compound; symmetry; case; functional; remark; result
CHC-covered Si-terminated NiSi2(111); -; 1.15 nm² cell; RPBE//rev-vdW-DF2; "not checked against measurements; the surface itself rearranges; lies above a mixture of thinner and denser layers in rev-vdW-DF2"; "E_f per adsorbate at 2.6 nm⁻² (average, referenced to CH4(g) and H2(g)) 4.20 eV; E_f per adsorbate at 3.5 nm⁻² (average, referenced to CH4(g) and H2(g)) 4.20 eV; E_f per adsorbate at 9.5 nm⁻² (average, referenced to CH4(g) and H2(g)) 4.41 eV"
SiON wet-etch step in which HF and H3O⁺ jointly cleave the Si-N bond of the model cluster Si(NHSiH3)(OSiH3)(OH)-NHSiH3 in water; -; 3 further explicit waters, etchant at 1 mol/L, its parts already together, associative path; r2SCAN-D4/SMD//B3LYP-D4; "this method missed its lab check; ωB97M-V's Si-N barriers are far below those from measured etch rates"; "Gibbs energy of activation at 25 °C taken as the largest increase from the reactants or any preceding minimum 29.4 kJ mol⁻¹; log10 of the pseudo-first-order Eyring rate constant per bond in s⁻¹ at 25 °C and 1 mol/L preassociated etchant 7.6"
amorphous In-Ga oxide (In:Ga = 3:1); -; "O atom (neighbours Ga at 1.82 Å (which has 4 O), In at 2.08 Å (5 O), In at 2.13 Å (5 O); 2.39 Å from the defect) at an O vacancy (charge +2; the missing O was bonded to 4 In; nearest metals In at 2.4 Å, In at 2.5 Å, In at 2.6 Å, In at 3.1 Å and In at 3.2 Å), 1 eV broadening, energy scale calibrated to ZnO's measured peak"; r2SCAN with a full core hole; "not checked against measurements; a learned potential made the glass; includes a lasting rearrangement of the glass"; "O K-edge σ_abs at peak 1 of 3 1.05 Mb; O K-edge absorption cross section at the 2nd of 3 peaks 0.59 Mb; photoabsorption cross-section σ at the 3rd of 3 O K-edge peaks 0.54 Mb"
Hf0.5Zr0.5O2:Ca (Pca2₁, 3.12% cation-site substitution, 1.56% of O sites vacant for charge balance); -; (001) film at +1% biaxial strain, one quasi-random Zr16Hf15CaO63 cell, uniform polarization reversal with the polar and spacer layers swapping roles; r2SCAN+rVV10; not checked against measurements; "ΔEsw (switching barrier) 33.1 meV per formula unit; energy of the switched state relative to the initial state, with the dopant sites unchanged 13.3 meV per formula unit; ½ΔP on switching, c-axis component 46.3 μC cm⁻²"
baddeleyite-type hafnium oxide; -; point defect B_Hf, charge -1, B relaxed off the site, like an interstitial beside a vacancy, no free-carrier scattering, 1e20 defects/cm³, axes a < b < c; r2SCAN + T-matrix and Boltzmann transport; "this method missed its lab check on dopants that give free carriers; the defect's scattering is probably a little low; the host's anharmonic force constants fit less well than usual"; "lattice contribution to the thermal conductivity parallel to a at 300 K 9.94 W m⁻¹ K⁻¹; κL along b at 300 K 10.8 W m⁻¹ K⁻¹; lattice thermal conductivity perpendicular to the ab plane at 300 K 8.65 W m⁻¹ K⁻¹"
Os2Al3; I4/mmm, No. 139; point defect Vac_Al, site of multiplicity 2 and symmetry 4/mmm; DFT-r2SCAN; -; relaxation volume in a 125-site supercell -3.8 Å³
MoOCl4 adsorbed on Si(100)-(2×1), with one OH and one H on each dimer, and every OH on the same side of the row; -; coverage 0.85 per nm², intact; HSE06-D3//r2SCAN+rVV10; "not checked against measurements; the program warned about an electronic state; the gap nearly closes, so it's sensitive to the cell and method; at best metastable, as a reacted form is lower in r2SCAN+rVV10"; E_ads (negative for stable adsorption) -1.29 eV
SrNi12B6; R-3m; r2SCAN structure; r2SCAN with spin–orbit coupling; -; vF (Fermi-surface average) 3.00 ×10⁵ m/s
surface reaction NH2_ads → NH_ads + H_ads on single-crystal Co(0001); -; -; harmonic transition-state theory on r2SCAN+rVV10//rev-vdW-DF2; the same calculation in rev-vdW-DF2 missed its lab check on barriers; "log10 kf(200 °C) in s⁻¹ 6.7; log10 kf(300 °C) in s⁻¹ 7.8; log10 kf(400 °C) in s⁻¹ 8.5; log₁₀(k_−1/s⁻¹), reverse step, per site with θ = 1 for each reacting adsorbate, T = 300 °C 4.4"
bare tungsten(110); -; "tricarbonyl(trimethylenemethane)ruthenium adsorbed on a full inhibitor layer of (dimethylamino)trimethylsilane (bound by SiMe3(NMe2) → SiC5H14N* + ½ H2; 2.0 per nm²), 1.48 nm² cell, gas at 10 Pa"; transition-state theory on rev-vdW-DF2//r2SCAN+rVV10; "not checked against measurements; it binds more strongly between the inhibitors; with estimated vibrations"; log10 θ_mol,eq (fractional, non-reactive) at 250 °C -11.7
HF-promoted Si–N hydrolysis of the silicon nitride model cluster Si(OH)3-N(SiH3)2 in water; -; 3 further explicit waters, etchant at 1 mol/L, associative path; r2SCAN-D4/SMD//B3LYP-D4; "this method missed its lab check; the change with temperature is unreliable; ωB97M-V's Si-N barriers are far below those from measured etch rates"; log10 of the Eyring rate constant per bond (s⁻¹) at 80 °C and 1 M etchant -0.3
interstitial H near the interfaces of the Hf0.5Zr0.5O2/SiO2 stack on Si(001); -; 0.3 Å into the amorphous SiO2 from interface 4, the lower (001) face of Si against SiO2, bonded to 1 O at charge +1, bonded to 1 Si at charge -1; DFT-HSE06; "one site in one model; one charge is only metastable; this method missed its lab check; includes rebonding"; mass-weighted displacement ΔQ between charge states +1 and 0 6.8 amu^½ Å
surface reaction RuO3(OH)_ads → RuO4_ads + H_ads on single-crystal Ru(10-11); -; -; r2SCAN+rVV10//rev-vdW-DF2; "this method puts whole depositions too far uphill; a bond is so stretched that an adsorbate may be little more than its pieces"; energy of reaction with all species adsorbed separately -0.19 eV
transition state for the gas-phase ligand-exchange reaction SiBr4 + AlH3 → SiHBr3 + AlH2Br; -; singlet path, step 1 of 2; ωB97X-D3(BJ); -; "r(Al–Br) for the bond made in the reaction 2.56 Å; bond order (Mayer) of the Al–Br bond formed on going from reactants to products 0.43"
bare Ru(0001) as against amorphous HfO2 with 6.7 × 10¹⁴ OH/cm²; -; "initial uptake of tetrakis(dimethylamido)hafnium after the inhibitor trimethylamine (100 Pa; a layer with a one-molecule gap in each cell wherever it stays), precursor at 10 Pa"; transition-state theory on optB88-vdW//r2SCAN+rVV10 (no better than guessing on published processes); "r2SCAN+rVV10 missed its lab check on sticking probabilities; first steps on ideal surfaces, not a film's selectivity; one patch of a glass that a learned potential made; this approach missed its lab check on selectivity; uptake on Ru(0001) may be too high"; "log10 uptake rate on Ru(0001) minus log10 uptake rate on HfO2 at 150 °C -5.9; log10 uptake rate on Ru(0001) minus log10 uptake rate on HfO2 at 250 °C -6.8; log10 uptake rate on Ru(0001) minus log10 uptake rate on HfO2 at 350 °C -7.4"
aluminum; Fm-3m, No. 225; cleavage through a sheet of In on Al sites in the (111) plane, 3.63 In per nm² or 1 per 4 primitive cells of the plane, neutral cell, cut between atomic planes 2.30 Å apart; DFT-r2SCAN; not checked against measurements; "change in unrelaxed cleavage energy per In atom with respect to the pristine crystal -0.64 eV; ideal cleavage strength (rigid separation) 10.5 GPa; relative change in maximum cleavage stress compared with the pristine crystal -23.0 %"
clean TiSi2(001) with the C54 structure; -; "reaction [C4H9O3P]* + Ru(tmm)(CO)3 → [C4H9O3P]Ru(tmm)(CO)2* + CO (Ru(tmm)(CO)3 = tricarbonyl(trimethylenemethane)ruthenium) at a full inhibitor layer of butylphosphonic acid (bound by BuPO3H2 → PC4H10O3* + H*; 3.8 per nm²), 1.57 nm² cell"; r2SCAN+rVV10; the slab has a lower form; "transition-state Ru–O distance (reacting atoms) 3.14 Å; transition-state Ru–C distance (reacting atoms) 3.15 Å"
hydrogen-covered Si(001)-(2×1) surface, apart from the reaction site, with one arsenic atom directly underneath that site; -; reaction Cl* + H* → HCl(g) (recombinative desorption) at neighbouring atoms of two dimers in one row (Si-Cl and Si-H), 2.36 nm² cell; r2SCAN+rVV10; -; "ΔZPE‡ -0.08 eV; ZPE(separated products) − ZPE(initial state) -0.07 eV"
an isolated pair of neutral Kr atoms; -; lowest electronic state found, head-on collision, by centre-of-mass energy; scalar-relativistic CCSD(T); the same calculation in r2SCAN missed its lab check on noble gases' repulsion below 80 eV; "r_min at 1 eV 2.682 Å; r_min at 3 eV 2.349 Å; r_min at 10 eV 1.955 Å; r_min at 30 eV 1.572 Å; r_min at 100 eV 1.172 Å; r_min at 300 eV 0.876 Å"
cubic indium oxide; -; point defect Ni_In, on the 8a site with 6 O neighbours at a mean 2.18 Å, in the growth that favours it most, with chemical potentials relative to the elements of -1.31 eV for Ni and -2.98 eV for In; r2SCAN with HSE06 band edges; not checked against measurements; "charge-state +1 formation energy (EF at the VB maximum) -0.55 eV; charge-state 0 formation energy (EF at the VB maximum) 1.15 eV; charge-state -1 formation energy (EF at the VB maximum) 3.21 eV; defect formation enthalpy with the Fermi energy at midgap 0.76 eV"
the gas-phase dissociative ionization e⁻ + InH2(iPr) → InH2⁺ + iPr + 2 e⁻; -; -; r2SCAN-D4//ωB97X-D3(BJ); not checked against measurements; 0 K thermochemical limit for the reaction 8.78 eV
N on O's site with added H near the interface of amorphous Al2O3 on amorphous InGaZnO4; -; 2.5 Å into the amorphous InGaZnO4 from interface 1; DFT-HSE06; "one site in one model; the glass itself may hold the carrier; the passivant doesn't stay bonded at the defect; includes a wider rearrangement of the stack; this method missed its lab check"; Et − Ev (+4/0), a-InGaZnO4 1.63 eV
one He atom on free-standing graphene with a Stone-Wales defect; -; -; RPBE-D3(0) on r2SCAN+rVV10 geometries; "r2SCAN+rVV10 missed its lab check on the few such cases measured; partly strain, at r2SCAN+rVV10's lattice constant"; "energy at the translocation transition state relative to the isolated gas species and membrane 5.50 eV; penetration barrier relative to the physisorption minimum 5.53 eV"
4-layer stack of H-MoTe2 in AbA BcB CaC AbA stacking; -; sites lettered from the bottom, anions in capitals; DFT (LDA); not checked against measurements; "in-plane lattice constant held at the single-layer value 3.465 Å; electrostatic potential jump from the vacuum below to the vacuum above -209.0 mV; OOP 2D polarization (positive when pointing up) -1.851 pC/m"